## C3N3Y2Zr4 [No. 11]
DFT (r2SCAN) results
bulk modulus: 209 GPa